We ran r2SCAN+U+rVV10 on monoclinic Bi2 Ga1 Mn1 O6 (space group Cm) (remark: the magnetic order is undecided) and found that its total magnetic moment per atom is 0.4 μB per atom.